1. freestanding (001)-oriented monoclinic HfO2 (P21/c) thin film with a thickness of 6 cation layers, 2×1 cell, bare, doped with 1 Ti for Hf per 53 Å² cell, dopants in the second cation layer: r2SCAN+rVV10 (remark: this method missed its lab check) segregation energy relative to the slab center (negative = favorable) -0.149 eV per Ti